Calculated properties

compound  system  method  remark  shortest Al-Ru interatomic distance around the antisite [angstrom]  nearest-neighbour Al-Al distance of the antisite atom [angstrom]  Bader charge of the Al antisite [e]  Voronoi volume of the Al antisite [Å³]
Ru-site Al at the [1$\bar{1}$0] symmetric tilt Σ3 (112) grain boundary in CsCl-type RuAl  most stable site, one antisite atom per 0.87 nm²  r2SCAN  the host has moments that may be an artifact  2.51  2.64  1.24  14.4